Formula & Functional & Total dipole moment [D] \\
\hline
gaseous NH2SiH2OSiH2OSiH2OH & ωB97X-D3(BJ) & 2.94 \\